Simulation summary

| compound | symmetry | case | method | remark | result |
|---|---|---|---|---|---|
| oxygen vacancy in Ru(0001)/a-Al2O3/Ru(0001) stack | - | in a-Al2O3, 7.5 Å from the outermost atomic plane of the electrode at interface 2, coordinated by 3 Al, 10.5×10¹³ cm⁻² | hybrid DFT (HSE06) | one site in one model; includes a wider rearrangement of the stack; run without spin; not checked against measurements | defect formation energy at the electrode Fermi level, referenced to O2 molecules 3.74 eV; scavenging energy for moving this site's O to an interstitial site inside the electrode (negative = favourable) 4.84 eV; ΔE(O: this site → nearer interface), negative if favorable 0.75 eV |
| dissociative ionization of gaseous InClI2 into InClI + I⁺ + 2 e⁻ by electron impact | - | - | CCSD(T)//ωB97X-D3(BJ) | not checked against measurements | 0 K thermochemical threshold energy 12.82 eV |
| metathesis reaction RhCl(CO)2 + AlH3 → RhH(CO)2 + AlH2Cl in the gas phase | - | - | PBE0-D3(BJ)//ωB97X-D3(BJ) | not checked against measurements | ΔHTS (298 K, singlet, step 2 of 2, vs. separated reactants) -206.3 kJ mol⁻¹ |
| H/Si(111) surface, H-covered everywhere but the reaction site | - | reaction Ga(CH3)3(g) → Ga(CH3)2* + CH3* (dissociative adsorption) at two neighbouring top atoms (bare Si and bare Si), 1.15 nm² surface cell | r2SCAN+rVV10 | this method missed its lab check on barriers; no saddle was found; the barrier from the intact adsorbed state is unknown | Ea from the start of the path 0.00 eV |
| Si–H bond cleavage by water, assisted by aqueous NH3, in Si(SiH3)3-H (a cluster model of Si) | - | extra explicit waters: 3, etchant: 1 M, mechanism: associative | LC-ωPBE-D3(BJ)/SMD//B3LYP-D4 | this method missed its lab check | free energy of activation ΔG_act (25 °C, max. rise from reactants or any prior minimum) 105.1 kJ mol⁻¹; per-bond log10 TST rate (rate in s⁻¹) for 1 M etchant at T = 25 °C -5.6 |
| benzene adsorbed on amorphous SiO2 with 4.1 F per nm² | - | adsorbed without dissociation, 0.69/nm² | RPBE-D3//r2SCAN+rVV10 | not checked against measurements; one small patch, and a learned potential made the glass; the surface is metastable, as it has a lower form | ΔE_ads (negative means binding) -0.48 eV |
| clean Cu(111) | - | tetrakis(dimethylamido)hafnium adsorbed on a full inhibitor layer of benzotriazole (bound by benzotriazole → C6H4N3* + ½ H2; 4.7 per nm²), less one molecule per cell,, 1.48 nm² supercell | r2SCAN+rVV10 | - | minimum molecule–inhibitor H–H distance 2.19 Å; precursor Hf height above the top non-hydrogen atom of the undisturbed layer 2.9 Å; net molecular charge in the adsorbed state (Bader partitioning) -0.01 e |
| In-Ga-O in the amorphous phase (In:Ga at. ratio 1:1) | - | O atom (neighbours Ga at 1.87 Å (which has 3 O), Ga at 1.94 Å (4 O), In at 2.04 Å (4 O); 2.58 Å from the defect) at an O vacancy (charge +1; the missing O was bonded to 1 In and 2 Ga; nearest metals Ga at 1.8 Å, Ga at 1.9 Å, In at 2.3 Å, In at 3.5 Å and Ga at 3.6 Å) | HSE06 on r2SCAN geometries | not checked against measurements; a learned potential made the glass; this form is never the stable one in HSE06 | ¹⁷O a_iso -56.5 MHz; oxygen-17 principal hyperfine parameter A of smallest magnitude -45.2 MHz; intermediate-magnitude principal component of the oxygen-17 hyperfine interaction -45.5 MHz; largest-magnitude principal value of the ¹⁷O hyperfine tensor -78.7 MHz |
| rhodium monosilicide (RhSi) | Pnma | hydrogen diffusing interstitially, excluding tunneling effects, slowest principal axis of D, little anisotropy | PBEsol + harmonic transition-state theory on rescaled r2SCAN geometries and vibrations | not checked against measurements | log₁₀ D (D in m²/s) at 100 °C -13.9; log₁₀ D (D in m²/s) at 400 °C -10.3; log₁₀ D (D in m²/s) at 800 °C -8.7; apparent activation energy of the diffusion coefficient at 400 °C 0.58 eV; base-10 logarithm of the Arrhenius prefactor for diffusion in m²/s at 400 °C -5.9 |
| cyclic CH(O)CHCHCHCH adsorbed on the Mo(111) surface | - | - | rev-vdW-DF2 | this method missed its lab check | E_form (ref. H2O(g), CH4(g), H2(g)) 3.68 eV |
| amorphous In-Zn oxide (In:Zn = 1:5) | - | O vacancy holding one H (charge 0; as H on metal; the missing O was bonded to 2 In and 1 Zn; nearest metals In at 2.3 Å, Zn at 2.5 Å, Zn at 2.6 Å, In at 2.7 Å and In at 2.8 Å) | LAK on r2SCAN geometries | not checked against measurements; a learned potential made the glass; the structure isn't a minimum in HSE06; this form is never the stable one in HSE06 | rms width of the whole ESR spectrum from In, Ga and H hyperfine coupling 248.9 mT; RMS field spread σB of the whole In, Ga and H EPR hyperfine pattern about its center of gravity (largest single-nucleus contribution excluded) 9.5 mT; effective fraction of the ~150-atom cell over which the spin is delocalised (participation ratio) 0.054 |
| Lu-substituted polar orthorhombic HfO2 with Lu on 6.25% of cation sites and 1.56% of the O sites vacant to compensate it | - | no applied stress, Hf30Lu2O63 quasirandom supercell (one configuration), homogeneous reversal via polar-spacer layer interchange | DFT-PBEsol | not checked against measurements | reaction energy of polarization switching, E_final − E_initial, without dopant rearrangement 14.3 meV per formula unit; c-axis spontaneous polarization, half the polarization change on switching 49.9 μC cm⁻² |